Simulation summary

## Fe$_{2}$Ga$_{2}$Si (No. 12)
DFT-HSE06 results
remark: doubtful: the cells may be in different spin or electronic states, so their differences needn't come from the stated change
atomic volume: 12.7 A^3/atom

## AlB$_{4}$N$_{4}$P (No. 160), +2.4% shear strain between [11-20] and [1-100]
DFT-r2SCAN results
average nearest-neighbor distance ⟨d$_{NN}$⟩: 1.621 angstrom
shortest Al nearest-neighbour distance: 1.776 angstrom
distance from Al to its farthest first-shell neighbor: 1.889 angstrom

## ordered Sn$_{0.25}$Si$_{0.75}$ (No. 164), +4.5% uniaxial strain along [0001]
MS0 results
calculated band gap: 0.25 eV

## Zr3TiPd2 (Amm2)
DFT-PBEsol results
ΔH$_{f}$: -0.46 eV per atom

## ordered Sn$_{0.5}$Si$_{0.5}$PbO$_{4}$ (No. 71)
DFT-HSE06 results
atomic volume: 11.8 A^3/atom

## TiNbMoRu (No. 216)
SevenNet-l3i5 (machine-learned potential) results
ΔH$_{f}$: -0.36 eV per atom

## Rb$_{3}$Ag$_{2}$I$_{5}$ (No. 71)
DFT-r2SCAN results
lowest zone-center optical phonon frequency (negative if imaginary): 10.81 cm^-1
⟨ε$_{∞}$⟩: 3.607
mean long-wavelength refractive index: 1.899

## Mg2Pd2Al (Immm)
DFT-r2SCAN results
ΔH$_{f}$: -0.65 eV per atom

## wurtzite boron monophosphide, +2% uniaxial strain along [11-20]
PET-OMat-S+D3(BJ) (machine-learned potential) results
strain energy: 5.245 meV atom⁻¹
σ (uniaxial, tension positive): 7.253 GPa

## Hg5S3Te2 (R3m)
AM05 results
remark: doubtful: it includes the strain energy of another functional's geometry
ΔH$_{f}$: -0.12 eV per atom

## BSiPN4 (R3)
DD-RSH-CAM results
calculated E$_{g}$^dir: 7.667 eV

## CaVNiAs$_{2}$ (No. 119)
PBEsol+DMFT results
largest long-lived d-shell local moment in the paramagnetic state: 0.926 μB
largest instantaneous d-shell magnetic moment: 2.101 μB
quasiparticle mass enhancement factor m*/m$_{b}$: 1.830

## AgIn$_{3}$As$_{2}$Se$_{2}$ (No. 115)
rMS-RPBEl results
atomic volume: 29.0 A^3/atom

## Sm2ZnAl (P4/mmm)
DFT-HSE06 results
calculated band gap: 0.00 eV

## Co$_{4}$HfGa$_{3}$ (No. 229)
MACE-MPA-0 (machine-learned potential) results
atomic volume: 12.9 A^3/atom

## BaRh$_{3}$Ga$_{2}$ (No. 191)
DFT-HSE06 results
calculated band gap: 0.00 eV